Computed values

- rhombohedral ScSb3Se3Te3 (R3m): PBE+D3(BJ) direction-averaged hole mass mh (harmonic mean) 0.104 m_e
- C15 MgCu2, external pressure of 10 GPa: EAM (force field) (remark: without LO-TO splitting) top zone-centre optical mode 337 cm^-1
- monoclinic BiTaBr8 (P2/m): PBE+D3(BJ) density 5.337 g cm⁻³, avg. NN distance rNN 2.585 Å, a 6.211 Å, b-axis lattice constant 7.649 Å, lattice constant c 6.747 Å, conventional unit-cell parameter β 92.56 deg
- monoclinic Mg6O5S (P2/m), -0.75% uniaxial strain parallel to [010]: PBEsol electron band mass 0.31 m_e